Calculated properties

Ta<sub>2</sub>WMo<sub>2</sub>S<sub>10</sub>, two-dimensional (2D) nanosheet by r²SCAN -> work function Φ 5.97 eV
VW, thin film exposing the (100) face, about 8 Å thick, with Zr for the outermost V by r2SCAN-L -> work function Φ 3.78 eV
NbWS<sub>2</sub>Te<sub>2</sub> [#8], two-dimensional (2D) nanosheet, 2 layers by HSE06+D3(BJ) (remark: doubtful) -> work function Φ 5.16 eV
Ti4CuGaN2 [P-6m2], (11-20) surface, 5.9 Å film by r²SCAN -> work function Φ 3.21 eV